Σ3 (111)[1-10] symmetric tilt grain boundary in bcc Mo, pulled along its normal at 0 K with the lateral lattice held, 30-site bicrystal 4.5 Å across at its narrowest with boundaries 14 Å apart, 450 eV cutoff, strain counted from the clean bicrystal's length, tension positive by RPBE => normal component of stress at 18% extension 31.9 GPa, normal component of stress at 21% extension 33.9 GPa
Σ7 (321)[-111] symmetric tilt grain boundary in fcc Al, pulled along its normal at 0 K with the lateral lattice held, 52-site bicrystal 4.9 Å across at its narrowest with boundaries 14 Å apart, 450 eV cutoff, strain counted from the clean bicrystal's length, tension positive by GGA-PBEsol (remark: not fully relaxed) => normal component of stress at 19.5% extension 6.3 GPa, normal component of stress at 21% extension 6.5 GPa